Calculated properties

CsRbSr2Cl6 (space group Cmmm, No. 65) was studied in PET-OMat-S+D3(BJ) (machine-learned potential), where its elastic Debye temperature equals 183.7 K. An As dopant on an Ir site (As_Ir) in IrAl3 (space group P6_3/mmc, No. 194) (x_As = 12.5%) was studied in r2SCAN meta-GGA, where its density of states within about 0.4 eV of the Fermi level equals 0.203 states/eV per atom. Zr2Co2Cu (space group P4/mbm, No. 127) was studied in vdW-DF2 (remark: doubtful: it includes the strain energy of another functional's geometry), where its formation energy equals -0.25 eV per atom. Within PET-MAD-S 1.6+D3(BJ) (machine-learned potential), BaSrPt2Te2 (space group Imm2, No. 44) is found to have a formation energy of -1.25 eV per atom. The (001) face of BaPdGe (space group P2_13, No. 198) (slab thickness = 6.7 Å) was studied in r2SCAN meta-GGA, where its density of states within about 0.2 eV of the Fermi level equals 0.517 states/eV per atom. Within GGA-PBEsol, an As dopant on a Co site (As_Co) in alpha′-CoFe (1 in every 16 substituted) is found to have a lattice constant a of 2.803 Å, a mean distance from the doped site to its 8 nearest neighbours of 2.422 Å and a change in volume per atom of 0.130 %. Within PET-OMat-S (machine-learned potential), the (001) face of Co8Al (space group I4/mmm, No. 139) (slab thickness = 7.0 Å) is found to have a surface energy of 2.50 J/m². W2Ru5Ir (space group I4/mmm, No. 139) was studied in r2SCAN meta-GGA, where its lattice constant a equals 5.430 Å and its lattice constant c equals 7.667 Å. The (11-20) surface of Ni2AuSn4 (space group R-3m) (8.4 Å film) was studied in r2SCAN+rVV10, where its surface energy equals 1.14 J/m². Within WC, the (001) face of FeZn2 (space group Cmcm, No. 63) (slab thickness = 10.5 Å) (remark: doubtful) is found to have a spin polarisation near the Fermi level of -37.89 %. Within r2SCAN meta-GGA, Y2GaTe (space group R-3m, No. 166) is found to have an elastic constant C13 of 45.56 GPa, an elastic constant C33 of 109.8 GPa, an elastic constant C44 of 53.21 GPa, a Poisson's ratio (Hill average) of 0.289, a longitudinal speed of sound in a polycrystal of 4.248 km/s and a transverse speed of sound in a polycrystal of 2.314 km/s. Ba3SrLa4N4Se4 (space group P1, No. 1) was studied in GGA-PBEsol, where its energy of mixing from BaLaNSe and SrLaNSe in the Pca21 structure equals 8.481 meV/atom. Sb4In2Se3S5Cl2 (space group P1, No. 1) was studied in GGA-PBEsol, where its electron effective mass equals 0.22 electron masses. A neutral C vacancy (site 2 of 2) in Nb8RuAl3C4 (space group Imm2) (32-atom cell) was studied in HSE06 hybrid DFT, where its density of states within about 0.4 eV of the Fermi level equals 0.376 states/eV per atom. Within r2SCAN meta-GGA, neutral C at an interstitial site (C_i) in HfZr4Ag (space group P4/mmm, No. 123) (24-site supercell, all Δμ = 0 relative to the elemental phases) is found to have a formation energy of -2.04 eV. Within r2SCAN meta-GGA, the (010) face of Ba2AgCu (space group P2_1/m, No. 11) (slab thickness = 6.9 Å) is found to have a calculated band gap of 0.00 eV. Within HSE12s, the (100) face of Ti2Si (space group I4/mcm, No. 140) (slab thickness = 6.1 Å) is found to have a work function of 2.86 eV. Ag2BiSbSe4 (space group Imma, No. 74) was studied in r2SCAN meta-GGA, where its volume equals 24.4 Å³ per atom. A neutral Sn-on-Ge antisite (Sn_Ge) (site 5 of 7) in SnGe11 (space group Pmm2, No. 25) (in the germanium-rich limit, using a cell of 24 atoms) was studied in mBEEF (remark: doubtful: it includes the strain energy of another functional's geometry), where its formation energy equals -0.13 eV. Within GGA-PBEsol, the neutral Nb vacancy (V_Nb) (site 3 of 5) in TaNb7P8 (space group Amm2, No. 38) (32-site supercell, all Δμ = 0 relative to the elemental phases) is found to have a formation energy of 4.77 eV. MnPtCuAl (space group F-43m) was studied in DFT-LDA, where its magnetic moment equals 0.86 μB per atom. Within GGA-PBEsol, TiNi3 (space group P6_3/mmc, No. 194) is found to have a formation energy of -0.50 eV per atom. In experiments on TiNi3 (hexagonal, P63/mmc), the formation enthalpy is -33.5 kcal/mol (298 K). Within GGA-PBEsol, PuReB2 (space group Pnma, No. 62) is found to have a lattice constant a of 5.658 Å, a lattice constant b of 5.323 Å and a lattice constant c of 6.441 Å. Within r2SCAN meta-GGA, the (100) face of TiPtNiZn (space group I-4m2, No. 119) (slab thickness = 3.8 Å) (remark: doubtful) is found to have a work function of 4.53 eV.